Simulation summary

MgZnSe2 in P3m1; PBEsol; formation energy -0.9 eV per atom
gallium aluminum selenide Ga₇AlSe₈ in P3m1, no. 156; HSE06+D3(BJ); formation energy -0.7 eV per atom
intermetallic MnPd₇ in Fm-3m, no. 225; LDA (remark: not the ground state; doubtful: it includes the strain energy of another functional's geometry); formation energy 0.0 eV per atom
calcium tin selenide CaSn₃Se₄ in Pm-3m, no. 221; BEEF-vdW; formation energy -0.8 eV per atom